Calculated properties

compound, space group, case, functional, remark, result
Al5P2As2Sb, I-4m2, -, GFN1-xTB (tight binding), without LO-TO splitting, top zone-centre optical mode 409 1/cm
tetragonal LiLa2AuO2Te2, P-4m2, "(001) biaxial strain, ε = +1.5%", DFT-HSE06, -, volume per atom 21.9 A^3/atom